Relaxed structures from a DFT study of interstitial O near the interface of orthorhombic Hf0.5Zr0.5O2(100) on amorphous SiO2

They can include metastable forms and reference structures, such as a clean host or a free molecule. Learned potentials proposed many of the starting structures, and made any amorphous part.

A periodic cell (Hf25O175Si37Zr25), relaxed in r2SCAN:
262
Lattice="11.3069 0 0 0.0483 11.343 0 0 0 25.8547" pbc="T T T"
O 9.676 7.989 0.001
O 11.175 10.271 0.018
O 6.718 1.064 0.154
O 2.866 6.005 0.164
O 4.934 7.646 0.223
O 9.294 1.875 0.282
O 0.333 6.775 0.313
O 7.252 8.836 0.258
O 4.859 4.104 0.404
O 2.433 10.917 0.372
Zr 9.105 4.116 0.941
Hf 1.081 4.968 0.944
Zr 2.417 1.839 0.953
Hf 3.548 9.3 1.066
Zr 11.292 8.607 1.178
Zr 4.639 5.834 1.291
Zr 6.827 10.694 1.272
Hf 10.459 0.608 1.434
Hf 5.901 2.771 1.362
Hf 8.227 7.392 1.398
O 8.792 10.73 1.734
O 4.244 1.583 1.778
O 10.911 3.669 1.818
O 6.595 6.177 1.842
O 1.858 8.433 1.875
O 7.687 3.311 2.427
O 2.022 3.408 2.439
O 5.326 10.08 2.413
O 0.937 1.083 2.46
O 8.899 5.601 2.569
O 9.915 7.922 2.55
O 6.473 1.025 2.74
O 3.216 5.581 2.67
O 4.165 7.917 2.655
O 11.039 10.23 2.67
O 0.704 6.107 2.924
O 5.284 4.013 3.008
O 7.486 8.648 2.978
O 3.013 10.708 3.026
O 9.781 1.602 3.113
Zr 4.599 0.5 3.63
Zr 0.262 2.845 3.617
Zr 7.055 5.105 3.641
Zr 2.431 7.325 3.615
Zr 9.266 9.698 3.719
Hf 7.938 1.801 4.023
Hf 3.419 4.07 4.023
Hf 10.311 6.295 4
Hf 5.652 8.591 3.972
Hf 1.253 10.882 3.977
O 3.483 1.972 4.462
O 10.335 4.228 4.506
O 5.824 6.529 4.458
O 1.246 8.786 4.489
O 8.055 11.083 4.506
O 0.506 1.281 5.041
O 9.571 8.086 5.045
O 5.063 10.336 5.045
O 7.284 3.549 5.065
O 2.74 5.814 5.128
O 1.676 3.549 5.237
O 8.476 5.803 5.187
O 10.73 10.383 5.237
O 6.174 1.291 5.346
O 3.937 8.078 5.253
O 4.647 4.24 5.718
O 0.17 6.506 5.717
O 6.943 8.805 5.713
O 2.457 11.073 5.726
O 9.154 2 5.761
Zr 2.311 1.796 6.304
Zr 9.115 4.071 6.285
Zr 4.561 6.342 6.285
Zr 0.079 8.632 6.254
Zr 6.854 10.897 6.328
Hf 10.372 0.619 6.601
Hf 8.108 7.374 6.552
Hf 3.631 9.662 6.615
Hf 5.848 2.892 6.67
Hf 1.359 5.129 6.662
O 6.428 6.119 7.045
O 1.931 8.509 7.116
O 8.75 10.771 7.052
O 4.126 1.735 7.212
O 10.951 3.943 7.161
O 0.816 1.134 7.638
O 9.892 7.949 7.63
O 7.63 3.461 7.735
O 3.141 5.652 7.704
O 5.347 10.231 7.666
O 8.819 5.664 7.816
O 11.052 10.2 7.799
O 4.299 7.969 7.872
O 6.502 1.249 7.969
O 1.986 3.391 7.951
O 9.727 1.734 8.432
O 5.244 3.971 8.438
O 0.747 6.25 8.352
O 7.502 8.206 8.354
O 3.031 10.804 8.394
Zr 9.164 9.624 8.809
Zr 6.951 5.285 8.898
Zr 2.515 7.435 8.885
Zr 4.76 0.6 9.001
Zr 0.163 2.882 8.959
O 7.24 10.486 9.017
Hf 1.18 10.845 9.147
Hf 10.208 6.418 9.181
Hf 7.896 2.046 9.32
Hf 3.429 4.038 9.345
Hf 5.731 8.736 9.347
O 1.185 8.785 9.63
O 5.679 6.611 9.698
O 10.297 4.351 9.826
O 8.098 11.251 9.912
O 3.515 1.948 9.974
O 0.558 1.223 10.18
O 9.594 8.15 10.239
O 2.729 5.819 10.264
O 10.613 10.411 10.341
O 7.285 3.739 10.428
O 8.425 5.976 10.416
O 4.976 10.469 10.441
O 3.885 8.192 10.53
O 1.597 3.542 10.64
O 6.184 1.458 10.657
O 11.323 6.564 11.018
O 6.96 8.926 11.047
O 9.153 2.169 11.107
O 4.638 4.275 11.078
O 2.18 10.859 11.142
Zr 0.148 8.689 11.434
Zr 2.196 1.576 11.523
Zr 9.042 4.277 11.51
Zr 4.465 6.404 11.459
Hf 10.154 0.469 11.715
Zr 6.69 10.967 11.785
Hf 1.246 5.283 11.854
Hf 8.248 7.557 11.859
Hf 5.904 3.054 12.134
O 6.401 6.356 12.174
Hf 3.397 9.557 12.241
O 1.855 8.272 12.258
O 10.876 3.994 12.521
O 8.506 11.164 12.466
O 0.34 1.511 12.713
O 3.01 5.837 12.844
O 9.906 8.209 12.885
O 3.495 1.005 12.963
O 8.796 5.809 13.01
O 11.003 10.351 12.968
O 6.083 1.276 13.193
O 7.475 3.803 13.246
O 4.643 7.76 13.171
O 5.18 10.391 13.202
O 1.925 3.339 13.288
Si 0.32 2.931 13.465
O 4.561 3.446 13.622
Si 6.119 7.232 13.586
O 7.321 8.264 13.58
Si 4.779 0.52 13.845
O 0.802 5.882 13.782
Si 10.357 9.289 14.029
O 2.714 9.908 14.12
Si 7.824 5.154 14.164
Si 2.282 6.165 14.329
Si 3.183 3.562 14.414
O 6.489 6.008 14.633
O 0.33 8.732 14.822
O 11.065 2.76 14.919
Si 1.907 8.978 15.144
O 9.223 9.624 15.133
O 2.905 4.941 15.198
O 2.567 7.492 15.176
O 4.73 0.702 15.464
O 2.845 2.397 15.495
O 8.713 4.986 15.5
O 0.359 0.323 15.974
Si 11.069 1.796 16.219
Si 4.072 1.873 16.406
O 9.535 7.365 16.446
O 9.509 1.611 16.6
O 5.033 3.189 16.567
Si 9.238 8.957 16.63
Si 9.421 5.78 16.735
O 1.828 9.601 16.66
O 10.815 5.022 17.074
Si 0.578 10.514 17.133
O 7.483 3.098 17.327
O 0.549 2.632 17.356
O 7.816 9.16 17.436
O 10.488 9.69 17.384
Si 6.028 3.606 17.774
O 3.638 1.438 17.909
Si 8.688 2.192 17.863
Si 11.085 3.821 18.145
O 8.632 5.59 18.117
O 6.091 5.181 18.175
O 0.897 11.33 18.497
O 8.067 0.953 18.677
O 9.724 3.113 18.718
Si 7.096 8.928 18.903
Si 7.342 5.827 19.024
O 5.557 2.761 19.069
O 5.479 9.068 19.181
O 7.333 7.398 19.321
Si 4.244 1.867 19.37
O 0.673 4.334 19.358
O 1.289 6.912 19.694
O 7.805 9.973 19.913
Si 8.456 0.08 19.976
Si 0.33 10.96 19.966
O 4.706 0.54 20.14
O 0.555 9.381 20.083
O 10.083 11.274 20.061
O 3.294 2.672 20.422
O 7.481 5.069 20.437
Si 1.169 5.449 20.383
O 3.093 8.745 20.412
Si 1.559 8.247 20.579
Si 4.702 8.8 20.606
O 2.635 5.115 20.943
O 1.001 0.451 21.13
O 5.085 4.38 21.215
O 7.996 0.899 21.265
O 5.196 7.444 21.349
Si 3.575 3.925 21.451
Si 4.695 0.163 21.721
Si 6.589 4.625 21.708
O 0.179 5.537 21.664
O 5.088 9.94 21.697
O 1.087 7.948 22.106
O 7.223 3.263 22.276
O 3.268 0.408 22.377
Si 7.243 1.666 22.434
O 5.751 1.062 22.549
Si 1.698 0.659 22.558
O 6.507 5.778 22.846
Si 0.456 6.631 22.835
Si 5.464 7.023 22.896
O 3.388 3.686 23.048
O 1.407 2.143 23.141
O 4.086 6.676 23.652
O 10.401 6.783 23.682
O 6.165 8.226 23.749
O 1.221 10.931 23.667
O 8.092 1.393 23.788
O 1.613 6.202 23.862
Si 2.513 2.853 24.135
Si 2.824 6.942 24.668
O 3.307 1.727 24.962
O 2.652 8.473 25.159
Si 7.917 1.901 25.286
Si 10.184 6.444 25.268
Si 5.872 8.676 25.256
Si 1.13 11.104 25.256
O 1.869 3.583 25.486
O 10.679 4.793 25.516
O 7.426 3.404 25.639
O 5.199 10.102 25.637
O 0.584 1.229 25.783
O 8.635 5.897 25.807

A periodic cell (Hf25O175Si37Zr25), relaxed in r2SCAN:
262
Lattice="11.3069 0 0 0.0483 11.343 0 0 0 25.8547" pbc="T T T"
O 9.684 7.992 0.003
O 11.181 10.274 0.033
O 6.725 1.069 0.16
O 2.874 6.008 0.159
O 4.944 7.651 0.224
O 9.301 1.883 0.281
O 0.342 6.782 0.312
O 7.262 8.842 0.25
O 4.871 4.115 0.4
O 2.441 10.918 0.37
Zr 9.11 4.124 0.943
Hf 1.091 4.976 0.944
Zr 2.418 1.844 0.954
Hf 3.553 9.298 1.052
Zr 11.293 8.608 1.188
Zr 4.643 5.84 1.295
Zr 6.831 10.694 1.273
Hf 10.462 0.614 1.437
Hf 5.907 2.78 1.36
Hf 8.229 7.401 1.397
O 8.796 10.742 1.739
O 4.249 1.596 1.777
O 10.915 3.686 1.822
O 6.596 6.196 1.85
O 1.862 8.445 1.873
O 7.688 3.323 2.428
O 2.026 3.416 2.44
O 5.316 10.088 2.403
O 0.936 1.093 2.463
O 8.897 5.612 2.577
O 9.91 7.931 2.557
O 6.482 1.024 2.744
O 3.205 5.589 2.664
O 4.162 7.918 2.652
O 11.039 10.239 2.684
O 0.7 6.128 2.929
O 5.287 4.033 3.002
O 7.482 8.679 2.962
O 3.009 10.727 3.031
O 9.785 1.621 3.108
Zr 4.596 0.514 3.622
Zr 0.261 2.859 3.618
Zr 7.061 5.122 3.649
Zr 2.424 7.334 3.619
Zr 9.27 9.703 3.722
Hf 7.948 1.82 4.02
Hf 3.427 4.085 4.022
Hf 10.306 6.307 4.012
Hf 5.648 8.597 3.96
Hf 1.257 10.89 3.985
O 3.491 1.993 4.457
O 10.33 4.246 4.51
O 5.819 6.537 4.461
O 1.24 8.799 4.492
O 8.089 11.105 4.526
O 0.507 1.291 5.04
O 5.066 10.345 5.037
O 7.294 3.564 5.062
O 2.751 5.821 5.127
O 9.569 8.098 5.056
O 1.678 3.562 5.234
O 8.469 5.838 5.216
O 6.177 1.305 5.333
O 3.94 8.092 5.257
O 10.712 10.389 5.269
O 4.685 4.258 5.716
O 0.182 6.526 5.715
O 6.959 8.816 5.675
O 2.474 11.088 5.723
O 9.166 2.021 5.752
Zr 2.306 1.81 6.294
Zr 9.11 4.092 6.3
Zr 4.574 6.356 6.284
Zr 0.078 8.639 6.271
Zr 6.854 10.901 6.294
Hf 10.37 0.643 6.614
Hf 8.123 7.435 6.592
Hf 3.658 9.688 6.619
Hf 5.864 2.89 6.663
Hf 1.363 5.141 6.663
O 6.433 6.234 7.103
O 1.933 8.57 7.124
O 4.14 1.748 7.19
O 10.951 3.976 7.164
O 8.681 10.842 7.182
O 0.836 1.131 7.619
O 9.89 7.975 7.647
O 7.629 3.447 7.726
O 3.15 5.657 7.7
O 5.411 10.246 7.677
O 8.786 5.705 7.843
O 11.042 10.225 7.822
O 1.984 3.399 7.949
O 4.284 7.986 7.859
O 6.541 1.165 7.974
O 0.754 6.286 8.334
O 7.514 8.571 8.335
O 9.767 1.756 8.396
O 5.24 3.954 8.428
O 3.079 10.82 8.389
Zr 6.943 5.24 8.919
Zr 2.51 7.443 8.881
Zr 9.225 9.751 8.894
Zr 4.757 0.666 8.965
Zr 0.161 2.895 8.968
Hf 1.222 10.831 9.145
Hf 10.212 6.456 9.184
Hf 5.704 8.716 9.305
Hf 7.941 1.956 9.355
Hf 3.419 4.054 9.352
O 1.211 8.774 9.642
O 5.683 6.618 9.679
O 10.326 4.407 9.805
O 3.521 1.973 9.999
O 8.304 11.311 10.025
O 0.583 1.204 10.146
O 2.72 5.839 10.263
O 9.596 8.178 10.251
O 10.725 10.376 10.346
O 5.186 10.504 10.296
O 7.313 3.724 10.422
O 8.41 6.006 10.405
O 3.896 8.233 10.549
O 6.201 1.497 10.616
O 1.593 3.549 10.636
O 9.271 2.263 11.04
O 4.651 4.313 11.05
O 11.318 6.569 11.018
O 6.974 8.922 10.959
O 2.253 10.841 11.116
Zr 2.172 1.559 11.528
Zr 9.058 4.307 11.484
Zr 4.45 6.425 11.458
Zr 0.145 8.684 11.455
Hf 10.056 0.453 11.633
Zr 6.727 10.988 11.683
Hf 1.23 5.282 11.861
Hf 8.241 7.577 11.866
Hf 5.902 3.079 12.114
O 6.381 6.356 12.162
O 1.846 8.242 12.295
Hf 3.357 9.529 12.322
O 10.868 4.013 12.525
O 8.572 10.409 12.478
O 0.277 1.504 12.63
O 8.391 0.488 12.846
O 3.002 5.822 12.846
O 9.934 8.177 12.9
O 3.405 0.935 13.002
O 8.779 5.814 13
O 11.026 10.366 12.952
O 5.984 1.296 13.112
O 5.186 10.385 13.115
O 7.477 3.789 13.236
O 4.626 7.742 13.201
O 1.894 3.295 13.28
Si 0.28 2.897 13.43
O 4.518 3.436 13.575
Si 6.106 7.204 13.59
O 7.303 8.236 13.58
Si 4.749 0.493 13.803
O 0.792 5.872 13.786
Si 10.352 9.311 14.013
Si 7.826 5.138 14.154
O 2.725 9.867 14.192
Si 2.271 6.139 14.337
Si 3.158 3.526 14.398
O 6.478 5.973 14.625
O 0.314 8.75 14.833
O 11.042 2.708 14.888
O 9.219 9.63 15.129
O 2.884 4.901 15.192
O 2.534 7.452 15.214
Si 1.883 8.942 15.197
O 4.741 0.664 15.428
O 2.853 2.36 15.485
O 8.718 4.977 15.487
O 0.371 0.299 15.976
Si 11.072 1.772 16.205
Si 4.089 1.832 16.381
O 9.522 7.363 16.438
O 5.056 3.144 16.542
O 9.52 1.576 16.611
Si 9.224 8.955 16.619
Si 9.421 5.776 16.724
O 1.8 9.561 16.714
O 10.818 5.024 17.062
Si 0.556 10.502 17.15
O 0.555 2.636 17.321
O 7.499 3.073 17.327
O 7.797 9.155 17.418
O 10.46 9.689 17.395
Si 6.036 3.574 17.757
O 3.655 1.403 17.889
Si 8.705 2.171 17.868
Si 11.095 3.817 18.124
O 8.629 5.573 18.102
O 6.089 5.151 18.154
O 0.813 0 18.503
O 8.085 0.94 18.694
O 9.742 3.103 18.709
Si 7.087 8.916 18.887
Si 7.335 5.808 19.001
O 5.56 2.736 19.054
O 5.473 9.068 19.18
O 0.683 4.332 19.339
O 7.312 7.38 19.289
Si 4.245 1.845 19.354
O 1.301 6.906 19.69
O 7.808 9.947 19.903
Si 8.454 0.055 19.989
Si 0.325 10.953 19.977
O 4.696 0.523 20.141
O 0.571 9.377 20.07
O 10.077 11.246 20.11
O 3.295 2.659 20.403
O 7.478 5.062 20.421
Si 1.177 5.441 20.372
O 3.101 8.742 20.424
Si 1.567 8.241 20.576
Si 4.71 8.799 20.61
O 2.642 5.102 20.933
O 1.006 0.445 21.134
O 5.09 4.358 21.205
O 7.974 0.862 21.278
O 5.208 7.441 21.347
Si 3.578 3.908 21.436
Si 4.692 0.158 21.724
Si 6.593 4.613 21.694
O 0.187 5.531 21.657
O 5.099 9.937 21.704
O 1.085 7.946 22.101
O 7.237 3.254 22.259
O 3.266 0.391 22.387
Si 7.236 1.659 22.434
Si 1.697 0.651 22.563
O 5.736 1.074 22.551
O 6.51 5.764 22.836
Si 0.46 6.625 22.828
Si 5.474 7.014 22.891
O 3.389 3.674 23.035
O 1.408 2.135 23.147
O 4.096 6.671 23.649
O 10.407 6.779 23.68
O 6.179 8.213 23.747
O 1.215 10.926 23.673
O 8.086 1.392 23.79
O 1.619 6.201 23.856
Si 2.516 2.852 24.133
Si 2.831 6.94 24.66
O 3.312 1.732 24.967
O 2.664 8.472 25.151
Si 5.882 8.676 25.249
Si 7.922 1.905 25.287
Si 10.192 6.448 25.268
Si 1.133 11.104 25.261
O 1.873 3.587 25.484
O 10.685 4.799 25.519
O 7.432 3.409 25.64
O 5.208 10.103 25.627
O 0.589 1.231 25.786
O 8.64 5.903 25.811

A periodic cell (Hf25O175Si37Zr25, charge -2), relaxed in r2SCAN:
262
Lattice="11.3069 0 0 0.0483 11.343 0 0 0 25.8547" pbc="T T T"
O 9.687 7.971 -0.002
O 11.182 10.248 0.008
O 6.726 1.051 0.154
O 2.881 5.987 0.152
O 4.946 7.622 0.216
O 9.305 1.862 0.272
O 0.356 6.77 0.295
O 7.263 8.824 0.258
O 4.873 4.097 0.39
O 2.438 10.907 0.36
Zr 2.42 1.823 0.963
Zr 9.106 4.107 0.957
Hf 1.096 4.966 0.972
Hf 3.562 9.312 1.096
Zr 11.304 8.593 1.184
Zr 4.649 5.82 1.306
Zr 6.84 10.685 1.28
Hf 10.461 0.6 1.444
Hf 5.897 2.761 1.369
Hf 8.235 7.377 1.404
O 8.799 10.719 1.728
O 4.253 1.561 1.758
O 10.914 3.651 1.807
O 6.611 6.158 1.825
O 1.87 8.422 1.866
O 0.948 1.069 2.441
O 7.688 3.286 2.425
O 2.017 3.394 2.42
O 5.329 10.046 2.383
O 9.925 7.909 2.546
O 3.192 5.566 2.65
O 8.908 5.589 2.561
O 4.17 7.893 2.641
O 11.052 10.22 2.66
O 6.472 0.994 2.751
O 0.699 6.101 2.908
O 5.282 4.013 2.981
O 7.499 8.629 2.983
O 3.025 10.676 2.986
O 9.779 1.579 3.107
Zr 0.252 2.846 3.625
Zr 7.07 5.08 3.649
Zr 2.44 7.32 3.633
Zr 4.617 0.463 3.659
Zr 9.292 9.686 3.74
Hf 3.419 4.052 4.014
Hf 10.314 6.303 4.016
Hf 5.663 8.554 3.966
Hf 1.269 10.872 3.969
Hf 7.925 1.75 4.075
O 3.495 1.962 4.409
O 5.793 6.484 4.401
O 10.352 4.245 4.488
O 1.254 8.784 4.492
O 8.071 11.027 4.535
O 0.543 1.283 5.003
O 5.095 10.283 4.989
O 7.293 3.529 5.055
O 2.746 5.798 5.118
O 9.579 8.09 5.05
O 1.682 3.554 5.215
O 8.485 5.807 5.171
O 3.93 8.047 5.217
O 10.763 10.392 5.245
O 6.221 1.255 5.402
O 9.22 2.027 5.714
O 4.612 4.173 5.7
O 0.177 6.519 5.709
O 2.501 11.099 5.669
O 6.902 8.687 5.773
Zr 2.342 1.825 6.294
Zr 9.126 4.058 6.303
Zr 4.563 6.291 6.266
Zr 0.05 8.634 6.289
Zr 6.91 10.774 6.463
Hf 10.448 0.689 6.593
Hf 8.078 7.281 6.62
Hf 3.607 9.655 6.561
Hf 5.874 2.877 6.69
Hf 1.358 5.14 6.68
O 6.415 5.839 6.885
O 11.001 3.916 7.119
O 1.923 8.498 7.112
O 8.848 10.987 7.078
O 4.139 1.743 7.168
O 5.201 10.354 7.547
O 0.883 1.16 7.611
O 9.784 8.038 7.644
O 7.643 3.425 7.745
O 3.139 5.671 7.705
O 8.943 5.588 7.762
O 4.339 7.967 7.814
O 11.108 10.234 7.801
O 6.538 1.156 8.042
O 2.014 3.429 7.959
O 0.718 6.3 8.332
O 7.321 9.717 8.327
O 9.788 1.807 8.438
O 5.221 3.889 8.448
O 3.011 10.796 8.367
O 7.322 7.368 8.534
Zr 6.92 5.313 8.881
Zr 2.548 7.454 8.886
Zr 9.233 9.876 8.862
Zr 4.724 0.612 8.957
Zr 0.185 2.925 8.972
Hf 10.169 6.487 9.178
Hf 5.818 8.632 9.229
Hf 1.22 10.864 9.166
Hf 7.924 1.998 9.381
Hf 3.446 4.067 9.374
O 5.393 6.403 9.666
O 1.224 8.782 9.654
O 10.337 4.4 9.844
O 3.501 1.97 9.971
O 8.355 0.061 10.1
O 0.644 1.259 10.119
O 9.585 8.246 10.225
O 5.2 10.465 10.228
O 2.66 5.857 10.287
O 7.276 3.77 10.446
O 8.453 6 10.433
O 10.746 10.439 10.384
O 3.891 8.236 10.553
O 6.192 1.492 10.674
O 1.594 3.575 10.669
O 11.275 6.605 11.028
O 7.014 8.943 10.957
O 4.571 4.253 11.142
O 2.285 10.871 11.142
O 9.158 2.28 11.194
Zr 0.137 8.717 11.436
Zr 2.18 1.602 11.519
Zr 9.043 4.326 11.514
Zr 4.41 6.411 11.471
Hf 9.936 0.449 11.679
Zr 6.742 10.986 11.673
Hf 8.261 7.597 11.826
Hf 1.195 5.313 11.855
Hf 5.902 3.074 12.131
O 6.379 6.425 12.128
O 1.823 8.263 12.312
Hf 3.369 9.519 12.278
O 0.258 1.517 12.62
O 10.861 4.039 12.55
O 8.448 11.118 12.659
O 2.966 5.826 12.872
O 9.903 8.223 12.898
O 3.481 1.073 12.992
O 8.776 5.86 13.029
O 10.975 10.383 12.96
O 5.151 10.43 13.085
O 6.099 1.3 13.178
O 4.61 7.779 13.202
O 1.892 3.307 13.301
O 7.448 3.846 13.268
Si 0.28 2.902 13.417
Si 6.111 7.285 13.548
O 7.299 8.327 13.536
O 4.56 3.467 13.67
Si 4.791 0.543 13.788
O 0.754 5.907 13.802
Si 10.338 9.33 14.018
Si 7.799 5.197 14.157
O 2.72 9.899 14.174
Si 2.234 6.152 14.347
Si 3.157 3.548 14.41
O 6.476 6.072 14.613
O 11.039 2.72 14.885
O 0.3 8.784 14.851
O 9.204 9.63 15.145
O 2.84 4.916 15.215
O 2.517 7.473 15.215
Si 1.885 8.97 15.169
O 4.751 0.686 15.427
O 2.847 2.386 15.516
O 8.667 5.01 15.516
O 0.366 0.306 15.971
Si 11.076 1.782 16.19
Si 4.096 1.846 16.375
O 9.532 7.37 16.475
O 9.523 1.585 16.608
O 5.061 3.16 16.571
Si 9.228 8.962 16.627
Si 9.411 5.781 16.733
O 1.807 9.579 16.703
O 10.806 5.015 17.057
Si 0.56 10.508 17.138
O 0.555 2.634 17.322
O 7.509 3.078 17.348
O 7.801 9.156 17.438
O 10.46 9.703 17.406
Si 6.046 3.578 17.774
O 3.676 1.405 17.892
Si 8.715 2.169 17.869
Si 11.096 3.814 18.119
O 8.649 5.578 18.135
O 6.104 5.155 18.179
O 0.808 0.009 18.497
O 8.101 0.928 18.69
O 9.751 3.094 18.72
Si 7.09 8.914 18.9
Si 7.35 5.809 19.024
O 5.58 2.736 19.075
O 5.475 9.057 19.189
O 0.685 4.334 19.332
O 7.324 7.382 19.314
Si 4.262 1.842 19.354
O 1.307 6.902 19.69
O 7.801 9.95 19.92
Si 8.459 0.053 19.994
Si 0.331 10.954 19.971
O 4.712 0.518 20.14
O 0.589 9.378 20.055
O 10.079 11.228 20.125
O 3.309 2.654 20.406
O 7.488 5.061 20.444
Si 1.182 5.436 20.372
O 3.107 8.725 20.437
Si 1.567 8.236 20.579
Si 4.715 8.787 20.621
O 2.648 5.092 20.922
O 1.008 0.447 21.128
O 5.093 4.363 21.213
O 7.975 0.876 21.271
Si 3.582 3.902 21.444
O 5.224 7.434 21.355
Si 4.694 0.154 21.723
Si 6.595 4.612 21.711
O 0.195 5.524 21.655
O 5.101 9.932 21.706
O 1.061 7.946 22.093
O 7.232 3.249 22.269
O 3.264 0.389 22.368
Si 7.239 1.654 22.444
Si 1.696 0.654 22.564
O 5.739 1.066 22.55
O 6.517 5.762 22.849
Si 0.463 6.617 22.835
Si 5.479 7.012 22.908
O 3.389 3.667 23.036
O 1.408 2.141 23.13
O 4.096 6.662 23.642
O 10.407 6.757 23.677
O 1.217 10.924 23.662
O 8.089 1.378 23.79
O 1.637 6.202 23.839
O 6.183 8.212 23.753
Si 2.512 2.844 24.142
Si 2.838 6.938 24.674
O 3.304 1.708 24.946
O 2.67 8.469 25.147
Si 7.923 1.891 25.294
Si 10.197 6.427 25.275
Si 5.879 8.662 25.265
Si 1.13 11.092 25.258
O 1.876 3.577 25.484
O 10.691 4.785 25.525
O 7.434 3.395 25.63
O 5.206 10.09 25.624
O 0.585 1.217 25.771
O 8.644 5.883 25.8
